According to r²SCAN+rVV10, Ba8Pd3Ag in R-3m has a stiffness matrix element C11 of 26.9 GPa, a stiffness matrix element C12 of 11.1 GPa, a stiffness matrix element C13 of 9.1 GPa, a stiffness matrix element C33 of 14.5 GPa, a stiffness matrix element C44 of 5.6 GPa and a stiffness matrix element C14 of 1.4 GPa.
At the r2SCAN level, La2YZrP4 in P2/m, No. 10 shows a stiffness matrix element C44 of 77.1 GPa, a stiffness matrix element C55 of 76.8 GPa, a stiffness matrix element C66 of 59.1 GPa, a stiffness matrix element C15 of -22.9 GPa, a stiffness matrix element C25 of 23.1 GPa and a stiffness matrix element C35 of -0.7 GPa.
At the r²SCAN+rVV10 level, La6Ge2Te3Se in C2/m, No. 12 shows a stiffness matrix element C44 of 64.2 GPa, a stiffness matrix element C55 of 28.7 GPa, a stiffness matrix element C66 of 24.0 GPa, a stiffness matrix element C15 of 18.5 GPa, a stiffness matrix element C25 of -10.5 GPa and a stiffness matrix element C35 of -8.8 GPa.
At the r²SCAN+U level, pyrochlore Mn2Sc2O7 shows a stiffness matrix element C11 of 424 GPa, a stiffness matrix element C12 of 126 GPa and a stiffness matrix element C44 of 123 GPa.
At the r2SCAN level, Ni3P (trinickel phosphide) in P4_2/n, No. 86 shows a stiffness matrix element C16 of -0.3 GPa.
According to r2SCAN, YbMnGe in Pnma, No. 62 has a stiffness matrix element C11 of 137 GPa, a stiffness matrix element C12 of 30.0 GPa, a stiffness matrix element C13 of 35.1 GPa, a stiffness matrix element C22 of 127 GPa, a stiffness matrix element C23 of 52.2 GPa and a stiffness matrix element C33 of 98.5 GPa.
According to r²SCAN+rVV10, C8H5FeNO2S in P2_1/m, No. 11 has a stiffness matrix element C11 of 19.6 GPa, a stiffness matrix element C12 of 4.3 GPa, a stiffness matrix element C13 of 11.1 GPa, a stiffness matrix element C22 of 24.6 GPa, a stiffness matrix element C23 of 5.2 GPa and a stiffness matrix element C33 of 26.7 GPa.
At the r2SCAN level, ordered W0.625Mo0.375 in P4/mmm, No. 123 shows a stiffness matrix element C11 of 537 GPa, a stiffness matrix element C12 of 190 GPa, a stiffness matrix element C13 of 185 GPa, a stiffness matrix element C33 of 537 GPa, a stiffness matrix element C44 of 135 GPa and a stiffness matrix element C66 of 134 GPa.
At the r2SCAN level, NiTi2S4 in C2/m, No. 12 shows a stiffness matrix element C11 of 141 GPa, a stiffness matrix element C12 of 32.3 GPa, a stiffness matrix element C13 of 48.3 GPa, a stiffness matrix element C22 of 174 GPa, a stiffness matrix element C23 of 43.9 GPa and a stiffness matrix element C33 of 151 GPa.
At the r²SCAN+rVV10 level, Sr12Bi4PN3 in Im-3m, No. 229 shows a stiffness matrix element C11 of 102 GPa, a stiffness matrix element C12 of 15.7 GPa and a stiffness matrix element C44 of 31.5 GPa.
According to r²SCAN+U, InVF6 in R-3 has a stiffness matrix element C11 of 53.9 GPa, a stiffness matrix element C12 of -12.8 GPa, a stiffness matrix element C13 of 25.9 GPa, a stiffness matrix element C33 of 84.9 GPa, a stiffness matrix element C44 of 49.7 GPa and a stiffness matrix element C14 of -24.4 GPa.
At the r2SCAN level, WMoFeB2 in Imm2, No. 44 shows a stiffness matrix element C11 of 481 GPa, a stiffness matrix element C12 of 172 GPa, a stiffness matrix element C13 of 230 GPa, a stiffness matrix element C22 of 553 GPa, a stiffness matrix element C23 of 155 GPa and a stiffness matrix element C33 of 561 GPa.
At the r²SCAN+U level, Ca2ScWO6 in P2_1/c, No. 14 shows a stiffness matrix element C44 of 73.9 GPa, a stiffness matrix element C55 of 80.4 GPa, a stiffness matrix element C66 of 103 GPa, a stiffness matrix element C15 of 1.1 GPa, a stiffness matrix element C25 of 5.5 GPa and a stiffness matrix element C35 of -11.0 GPa.
According to r²SCAN+rVV10, CsSbH2Cl8 in P-1, No. 2 has a stiffness matrix element C45 of -1.9 GPa, a stiffness matrix element C46 of -1.2 GPa and a stiffness matrix element C56 of 1.4 GPa.
According to r²SCAN+rVV10, chalcopyrite CuGaTe2 in I-42d has a stiffness matrix element C11 of 81.9 GPa, a stiffness matrix element C12 of 45.6 GPa, a stiffness matrix element C13 of 45.6 GPa, a stiffness matrix element C33 of 81.5 GPa, a stiffness matrix element C44 of 38.0 GPa and a stiffness matrix element C66 of 38.4 GPa.
At the r2SCAN level, CsCo2Se2 in I4/mmm, No. 139 shows a stiffness matrix element C11 of 85.6 GPa, a stiffness matrix element C12 of 20.5 GPa, a stiffness matrix element C13 of 21.2 GPa, a stiffness matrix element C33 of 62.5 GPa, a stiffness matrix element C44 of 25.6 GPa and a stiffness matrix element C66 of 25.7 GPa.